VPd3 (Pm-3m), yttrium at the palladium position (Y_{Pd}), 1 in 24
functional: MACE-MPA-0 (machine-learned potential)
substitution energy: 0.25 eV

Cu2B2SSe3 (C2), arsenic at the sulfur position (As_{S}), 1 in 4
functional: DFT (LDA)
remark: doubtful: it includes the strain energy of another functional's geometry
substitution energy: 1.83 eV